When Sr$_2$HfSnO$_6$ [P2$_1$/c] is calculated with DFT-HSE06, the theoretical largest eigenvalue gap in the neighborhood of the Fermi level is 5.961 eV and the theoretical gap between the highest occupied and lowest unoccupied levels is 5.961 eV.
When a neutral Te vacancy defect in HgGa$_2$Se$_3$Te [P1] (35-atom cell) is calculated with DFT-HSE06, the theoretical largest eigenvalue gap in the neighborhood of the Fermi level is 1.893 eV and the theoretical gap between the highest occupied and lowest unoccupied levels is 1.893 eV.